RhNbO$_{4}$ (Cmm2) / DFT (r2SCAN) / average volume per atom: 11 Å^3/atom
Ba$_{3}$Al$_{2}$Si$_{3}$ (P-62m) / DFT (r2SCAN) / average volume per atom: 31 Å^3/atom